* diffusion of the Si vacancy in bulk fluorite CoSi2: DFT (PBEsol) (remark: not checked against measurements) migration barrier 1.73 eV
* C54 TiSi2 (space group No. 70), diffusion of Ti-site Pd via Ti vacancies, path: the lowest for long-range travel: RPBE (remark: not checked against measurements) migration barrier 4.03 eV
* in-plane diffusion of the Al self-interstitial at the Σ5 (310)[001] symmetric tilt GB of CsCl-type RhAl: r2SCAN meta-GGA (remark: not checked against measurements) migration barrier (along [001]) 1.28 eV
* diamond cubic Si, diffusion of Si-site As via Si vacancies, path: the lowest for long-range travel, charge -1: HSE06 hybrid DFT (remark: a change of spin could lower the barrier) migration barrier 1.37 eV